Task: estimate the DFT-r2SCAN result for Sr2RuInO6 (space group Fm-3m) (keeping the Sr2RuAlO6 lattice).
Answer: net magnetization 0.30 μB/atom

Q: What does DFT-r2SCAN give for Cs2KNa3F6 (space group C2)?
A: The low-frequency dielectric constant is 7.2.

Task: estimate the PET-OMat-S (machine-learned potential) result for La2Cu (space group I4/mcm).
Answer: lowest optical-branch frequency at the BZ center (negative for an imaginary mode) 27.48 1/cm

Task: estimate the DD-RSH-CAM result for LiAgO2 (space group C2/m).
Answer: calculated E_g 2.74 eV

Q: What does SevenNet-l3i5 (machine-learned potential) give for SrLaAg2Ge2 (space group P-3m1)?
A: The incompressibility is 52 GPa.

Task: estimate the r2SCAN-L result for Sr3Be3SbAs2H3 (space group R3).
Answer: E_form -0.78 eV per atom

Q: What does DFT-PBEsol give for CaCuO2 (space group P4/mmm) (+0.8% biaxial strain in the (110) plane)?
A: The EPC constant λ is 0.117 and the electron MFP at 300 K is 30.07 nm.

Task: estimate the MACE-MPA-0 (machine-learned potential) result for La4Mg3Ga (space group R-3m).
Answer: lowest optical-branch frequency at the BZ center (negative for an imaginary mode) 58.95 1/cm

Q: What does r2SCAN+D4 give for Sr2ZnBiAs (space group Cmc21)?
A: The V/N is 30.7 Å3/atom.

Q: What does DFT-PBEsol give for KHI2 (space group I4/mcm) (+3% biaxial strain in the (001) plane)?
A: The strain energy E_s is 5.025 meV/atom and the half-trace of the in-plane stress tensor (compression negative) is 0.764 GPa.

Task: estimate the DFT-PBEsol result for Mg4IrCu (space group I422) (at 5 GPa).
Answer: density of electronic states g(E) within roughly 0.2 eV on either side of the Fermi level 0.218 states/eV per atom

Q: What does PET-OMat-S (machine-learned potential) give for Zr2FeZn (space group P4/mmm)?
A: The Hill-averaged shear modulus G_H is 25.20 GPa, the aggregate Young's modulus Y (VRH) is 70.29 GPa, the C11 is 155.8 GPa, the C12 is 78.85 GPa, the C13 is 95.66 GPa and the C33 is 146.4 GPa.

Q: What does DFT-HSE06 give for Rb2NaKH4 (space group Cmmm)?
A: The density is 2.113 g/cm³, the mean nearest-neighbour distance is 2.699 angstrom, the lattice parameter a is 8.073 angstrom, the b-axis length is 11.30 angstrom, the length of lattice vector c is 4.084 angstrom and the Na-site bond length averaged over the 6 nearest neighbours is 2.756 angstrom.

Q: What does DFT-PBEsol give for LaYAg2 (space group P4/mmm)?
A: The incompressibility is 66 GPa.

Q: What does LAK give for BeMg2ZnSeTe3 (space group Amm2) (remark: doubtful: it includes the strain energy of another functional's geometry)?
A: The E_form is -0.78 eV per atom.

Task: estimate the r2SCANh result for In2Al3As2Sb3 (space group R3m) (biaxially strained by -4.5% in the (0001) plane, cell otherwise fixed).
Answer: calculated smallest valence-to-conduction band gap at the same k-point 1.402 eV